Calculated properties

transition-state theory on r2SCAN+rVV10 run on single Al adatom at a close-packed step on vicinal Ir(100) (remark: this method missed its lab check on barriers) finished: step-edge diffusion hop rate per path along the lower side of the step at 25 °C = 0.25 s⁻¹, step-edge diffusion hop rate per path along the lower side of the step at 100 °C = 130 s⁻¹, step-edge diffusion hop rate per path along the lower side of the step at 250 °C = 160000 s⁻¹, step-edge diffusion hop rate per path along the lower side of the step at 400 °C = 8.3e+06 s⁻¹